{"formula": "ordered Mg₀.₇₅Hg₀.₂₅Se", "sg": "P4̄3m, No. 215", "xc": "r²SCAN", "remark": "without LO-TO splitting", "highest zone-center phonon frequency [cm-1]": 299}